Simulation summary

When p-type carriers in AgCu2VSe4 in P-42m, #111 is calculated with r2SCAN with spin–orbit coupling (remark: The undoped crystal's own electrons and holes change the coefficient by 10 μV/K or more up to 10¹⁹ per cm³ at 900 K, and the second set's often at heavier doping and lower temperature too. Those values hang on the gap, and on giving electrons and holes the same relaxation time. r2SCAN usually makes a gap too narrow. HSE06 gives these bands a gap of 1.59 eV), the Seebeck coefficient α for a doping density of 1e+18/cm³ at 900 K is 450 uV/K, the Seebeck coefficient α for a doping density of 1e+19/cm³ at 900 K is 489 uV/K, the Seebeck coefficient α for a doping density of 1e+20/cm³ at 900 K is 316 uV/K and the Seebeck coefficient α for a doping density of 1e+21/cm³ at 900 K is 139 uV/K.
We ran r2SCAN on La2NTeF in I-4m2 (remark: without LO-TO splitting) and found that its highest Γ-point phonon frequency is 423 cm^-1.
We ran HSE06 on Al9Si2O16(BO3) in Cm and found that its electronic contribution to the dielectric constant is 2.64, its refraction index is 1.63, its double refraction is 0.027, its reflectivity below the band gap is 0.057 and its electronic polarizability volume is 27.6 Å³ per formula unit.
When iron vanadate in Cmcm, #63 (T = 300 K) is calculated with r2SCAN+U, the median heat-carrier MFP is 41 nm, the median group velocity of heat-carrying phonons is 3.4 km s⁻¹ and the median lifetime of heat-carrying phonons is 9.6 ps.